Calculations on free-standing TiO2 in the rutile structure (P42/mnm, (100) slab, thickness = 6 cation layers) (2×2 slab, coverage of 3 NH3 per 54 Å² on each face) with r2SCAN+rVV10 (remark: not checked against measurements) yield a surface stress along the cell's 5.90 Å edge (positive if tensile) of 0.49 N/m, a surface stress perpendicular to the cell's 5.90 Å edge (positive if tensile) of -1.64 N/m and a magnitude of the shear surface stress along the cell's 5.90 Å edge of 0.00 N/m.